{"compound": "intermetallic Ta2MoZn2", "space_group": "P4/mbm", "method": "AM05", "density of states within about 0.4 eV of the Fermi energy [states/eV per atom]": 0.647}
{"compound": "intermetallic AgZn7Ga4", "space_group": "P-3m1", "system": "neutral missing Ga atom (VGa) (site 2 of 2), 48-atom supercell", "method": "OFR2", "density of states within about 0.4 eV of the Fermi energy [states/eV per atom]": 0.311}
{"compound": "CaSc2Pd2", "space_group": "P4/mbm", "system": "neutral H interstitial, 30-atom cell", "method": "LDA", "density of states within about 0.4 eV of the Fermi energy [states/eV per atom]": 0.826}
{"compound": "Pd3NiSi4", "space_group": "Pm", "method": "MGGAC", "density of states within about 0.4 eV of the Fermi energy [states/eV per atom]": 0.278}
{"compound": "intermetallic TiAl2", "space_group": "Cmmm", "system": "substitutional Cu on the Al site (CuAl) (site 3 of 3), on 1 of 24 sublattice sites", "method": "MS-PBEl", "density of states within about 0.4 eV of the Fermi energy [states/eV per atom]": 0.482}
{"compound": "intermetallic Mg2YCu9", "space_group": "R-3m", "method": "LDA", "density of states within about 0.4 eV of the Fermi energy [states/eV per atom]": 0.431}
{"compound": "intermetallic Cu4ZnAl", "space_group": "C2/m", "system": "substitutional Ga on the Zn site (GaZn), on 1 of 6 sublattice sites", "method": "PBEsol", "remark": "doubtful", "density of states within about 0.4 eV of the Fermi energy [states/eV per atom]": 0.263}
{"compound": "cobalt aluminum silicide (CoAlSi)", "space_group": "F-43m", "method": "r2SCAN", "density of states within about 0.4 eV of the Fermi energy [states/eV per atom]": 0.636}
{"compound": "intermetallic Ir5Co9", "space_group": "P3m1", "method": "r2SCAN", "density of states within about 0.4 eV of the Fermi energy [states/eV per atom]": 0.879, "DOS spin polarization near E_F [%]": -32.18, "max. atomic spin moment m_s [μ_B]": 2.059}
{"compound": "Zr8C5N3", "space_group": "R-3m", "system": "substitutional B on the N site (BN), on 1 of 6 sublattice sites", "method": "HSE06", "density of states within about 0.4 eV of the Fermi energy [states/eV per atom]": 0.158}
{"compound": "yttrium palladium telluride (YPd5Te)", "space_group": "P4/mmm", "system": "neutral native Y interstitial (Y_i), 28-atom supercell", "method": "PBEsol", "density of states within about 0.4 eV of the Fermi energy [states/eV per atom]": 0.372}
{"compound": "intermetallic ScPd2Ag", "space_group": "P4/mmm", "system": "substitutional Li on the Ag site (LiAg), on 1 of 8 sublattice sites", "method": "r2SCAN", "density of states within about 0.4 eV of the Fermi energy [states/eV per atom]": 0.442}
{"compound": "NbZr3C2N2", "space_group": "P-6m2", "system": "neutral missing Zr atom (VZr) (next to 3 C and 3 N), 32-atom supercell", "method": "optB88-vdW", "density of states within about 0.4 eV of the Fermi energy [states/eV per atom]": 0.302}
{"compound": "intermetallic Ba2Pt3AgSn4", "space_group": "P-4m2", "system": "neutral missing Sn atom (VSn) (site 3 of 3), 30-atom supercell", "method": "PBEsol", "density of states within about 0.4 eV of the Fermi energy [states/eV per atom]": 0.510}
{"compound": "Sr2IrPt3Ga4", "space_group": "C222", "method": "PBEsol", "density of states within about 0.4 eV of the Fermi energy [states/eV per atom]": 0.425}
{"compound": "platinum tin antimonide (Pt5SnSb)", "space_group": "P4/mmm", "system": "substitutional Pb on the Sb site (PbSb), on 1 of 4 sublattice sites", "method": "TPSS", "density of states within about 0.4 eV of the Fermi energy [states/eV per atom]": 0.357}
{"compound": "intermetallic Co3PdFe", "space_group": "Cmcm", "method": "PBEsol", "density of states within about 0.4 eV of the Fermi energy [states/eV per atom]": 1.009, "DOS spin polarization near E_F [%]": -50.09, "max. atomic spin moment m_s [μ_B]": 2.767}
{"compound": "La2IrRh3Ga4", "space_group": "C222", "method": "r2SCAN", "density of states within about 0.4 eV of the Fermi energy [states/eV per atom]": 0.476}
{"compound": "T′-phase CuLa2O4", "system": "substitutional Cd on the La site (CdLa), on 1 of 10 sublattice sites", "method": "PBEsol", "density of states within about 0.4 eV of the Fermi energy [states/eV per atom]": 0.555}
{"compound": "Hf3ZrN2", "space_group": "C2/m", "system": "C substituting for N (next to 4 Hf and 2 Zr), 1 in 12", "method": "SOGGA", "density of states within about 0.4 eV of the Fermi energy [states/eV per atom]": 0.705}
{"compound": "V6IrNi", "space_group": "Pm-3", "method": "r2SCAN+rVV10", "density of states within about 0.4 eV of the Fermi energy [states/eV per atom]": 0.942}
{"compound": "intermetallic BaMg2AuZn", "space_group": "I4mm", "method": "PBEsol", "density of states within about 0.4 eV of the Fermi energy [states/eV per atom]": 0.635}
{"compound": "intermetallic Rh3Pd", "space_group": "P4/mmm", "system": "substitutional Ir on the Rh site (IrRh) (next to 12 Rh), on 1 of 24 sublattice sites", "method": "LDA", "density of states within about 0.4 eV of the Fermi energy [states/eV per atom]": 1.462}
{"compound": "Ti6CSb2", "space_group": "P-62m", "system": "neutral N interstitial (N_i), 27-atom supercell", "method": "r2SCAN+SOC", "density of states within about 0.4 eV of the Fermi energy [states/eV per atom]": 0.721}